Computed values

Compound; Symmetry; Functional; Result
sodium cadmium arsenide (Na4CdAs2); R-3m; hybrid DFT (HSE06); magnetic moment per atom 0.00 μB/atom
TlPb2Te2Br; I4/mmm; hybrid DFT (HSE06); calculated minimum direct energy gap 1.67 eV
La2O2(C4O4); C2/m; r2SCAN+rVV10; calculated minimum direct energy gap 3.09 eV
Na3H(OH)2; Imm2; DFT-PBEsol; crystal density 1.95 g/cc
barium samarium tantalate; C2/m; DFT (r2SCAN); "crystal density 7.48 g/cc; ΔE vs. competing phases -61 meV per atom"
lithium hydrogen difluoride; R-3m; hybrid DFT (HSE06); calculated energy band gap 10.68 eV
niobium dioxyfluoride; P4/mmm; r2SCAN, of the electrons alone; "RI 2.224; refractive index anisotropy (Δn) 0.791"
indium gallium oxide (InGaO3); R3c; DFT (r2SCAN); "crystal density 7.03 g/cc; ΔE vs. competing phases 45 meV per atom; cohesive energy of the solid 4.68 eV per atom"
lithium calcium magnesium fluoride (Li8Ca3MgF16); P4/nmm; DFT (r2SCAN); magnetic moment per atom 0.00 μB/atom
ordered In0.5Ga0.5S; P21/m; r2SCAN+rVV10; formation enthalpy -0.71 eV per atom
half-Heusler lithium zinc antimonide; -; an optimally tuned hybrid with spin-orbit coupling; calculated energy band gap 0.82 eV
Cs2CaGeI6; Amm2; r2SCAN+rVV10; magnetic moment per atom 0.00 μB/atom